DFT results

## MgLaSn in P63/mmc, neutral La-site vacancy (V_La) (site 1 of 2), relative to the pure elements, supercell of 36 atoms
r2SCAN results
remark: doubtful: it includes the strain energy of another functional's geometry
ΔEf: 3.25 eV

## Zr4Co3Rh3Ni6 in Fmmm
PET-OMat-S (machine-learned potential) results
formation energy from the elements: -0.44 eV atom⁻¹

## FeAsSb in P2/m
PBEsol results
mean atomic volume: 17.1 A^3/atom

## Ca2NbN3 in Cmc21, neutral Ca-site vacancy (V_Ca), relative to the pure elements, supercell of 36 atoms
HSE06 results
remark: doubtful: it includes the strain energy of another functional's geometry
ΔEf: 7.13 eV

## ZrCo2P2 in Fmmm
optPBE-vdW results
DOS within ~0.4 eV of EF: 0.557 states/eV per atom
spin polarization P close to the Fermi level: -8.66 %
maximum local spin moment: 0.510 Bohr magnetons

## TiP4 in Cmmm
vdW-DF-cx results
computed energy band gap: 0.00 eV

## wolframite-type magnesium tungsten oxide, Hf substituting for W (Hf_W), 1 of 8 replaced
HSE06 results
substitution energy E_sub: 1.37 eV

## Sc2In2GaN5 (010) surface in Immm, 4.6 Å thick layer
sX-LDA results
valence band maximum below the vacuum level: 4.78 eV